DFT results

ordered ScInTe₀.₇₅Se₁.₂₅ (#8) by MACE-MPA-0 (machine-learned potential) (remark: doubtful: the cell and its end members may not have kept one structure) -> ΔH_mix relative to ScInTe₂ (R3m) and ScInSe₂ (R3m) 4.158 meV per atom